formula & symmetry & system & method & remark & electron affinity [eV] \\
\hline
SnGeSe4 & C2/c & sheet, 2 layers & DFT-LDA & - & 5.83 \\
Ga1 La2 N3 & C2/c, No. 15 & (001) surface plane, 17.8 Å film & HSE06 hybrid DFT & - & 1.89 \\
InGaBi2 & I-42d & (110) surface, 9.2 Å film & DFT (PBEsol) & - & 3.94 \\
La1 O4 Ta1 & I4_1/a, No. 88 & (001) surface plane, 11.5 Å film & vdW-DF2 & - & 2.97 \\
Se2 Te1 & C2, No. 5 & 2D form, 1 layer & HSE06+D3 & - & 3.40 \\
Ag1 P2 Sc1 Se6 & P-31c, No. 163 & 2D form, 4 layers & HSE06+D3 & doubtful: the cell may not be fully relaxed & 3.74 \\
TbAgTe2 & P-421m & (100) surface, 6.9 Å film & HSE06 hybrid DFT & not the ground state & 3.86 \\
Ba1 Se3 & Cmcm, No. 63 & (001) surface plane, 5.8 Å film & r2SCAN meta-GGA & - & 3.86 \\
Rb2SiF6 & Fm-3m & (110) surface, 5.9 Å film & DFT (PBEsol) & - & 1.35 \\
Bi2 Ca1 Zn2 & P-3m1, No. 164 & (10-11) surface plane, 10.4 Å film & DFT-LDA & - & 3.99 \\
Mo1 S1 Se3 W1 & Pmc2_1, No. 26 & 2D form, 3 layers & r²SCAN+D3(BJ) & doubtful & 4.60 \\
Ba2 Bi2 S5 & C2/m, No. 12 & (100) surface plane, 11.8 Å film & HSE06 hybrid DFT & - & 2.19 \\
Cd1 H1 K2 Sb1 & P2_1/m, No. 11 & (010) surface plane, 9.6 Å film & rMS-RPBEl & - & 1.62 \\
Br1 O2 Sr1 Tl1 & P2_1/m, No. 11 & (010) surface plane, 8.7 Å film & DFT (PBEsol) & - & 3.56 \\
Au2 O1 Rb4 & C2/m, No. 12 & (010) surface plane, 6.5 Å film & r2SCAN meta-GGA & - & 1.55 \\
Cl6 Mg2 Mn1 & - & 2D form & vdW-DF & - & 4.47 \\
As1 F5 O1 Rb2 & I4mm, No. 107 & (100) surface plane, 11.8 Å film & N12 & - & 2.65 \\
CdAlCl4 & P-1 & sheet, 1 layer & rev-vdW-DF2 & - & 3.72 \\
Ca4 S5 Sr1 & C2/m, No. 12 & (100) surface plane, 17.5 Å film & mTASK & - & 0.87 \\
Ge1 O2 & Pnma, No. 62 & (001) surface plane, 12.2 Å film & optB86b-vdW & - & 6.69 \\
As1 In2 P1 & Pmn2_1, No. 31 & (100) surface plane, 6.3 Å film & HSE06 hybrid DFT & - & 4.31 \\
Cu2 Ni1 O3 & Pmmn, No. 59 & (100) surface plane, 3.9 Å film & HSE06 hybrid DFT & not the ground state & 4.00 \\
Mg2Sn2GeO8 & C2/m & (100) surface, 10.0 Å film & r²SCAN+rVV10 & - & 3.36 \\
Ge2 O8 Ti1 Zr1 & Cmm2, No. 35 & (100) surface plane, 9.6 Å film & HSE06 hybrid DFT & - & 5.58 \\
K1 O2 Tl1 & R-3m, No. 166 & (11-20) surface plane, 3.4 Å film & HSE06 hybrid DFT & - & 2.34 \\
Cd2 Hg1 Se1 Te2 & Cmc2_1, No. 36 & (010) surface plane, 7.8 Å film & HSE12 & - & 3.81 \\
Cl4 Ga1 O1 Ta1 & C2, No. 5 & 2D form, 2 layers & HSE06 hybrid DFT & - & 4.74 \\
Cd1 Hg2 Te5 Zn2 & C2, No. 5 & (100) surface plane, 20.0 Å film & vdW-DF3-opt2 & - & 4.79 \\
As1 F6 K1 & C2/m, No. 12 & (010) surface plane, 7.7 Å film & r2SCAN meta-GGA & - & 3.35 \\
Bi2 Mg1 Sr2 & Cmc2_1, No. 36 & (110) surface plane, 9.4 Å film & HISS & - & 2.40 \\
Be1 Hg1 S2 & Pna2_1, No. 33 & (100) surface plane, 6.4 Å film & HSE12s & - & 3.73 \\
Hg1 Te3 Zn2 & P3m1, No. 156 & (11-20) surface plane, 6.6 Å film & r2SCAN meta-GGA & - & 3.68 \\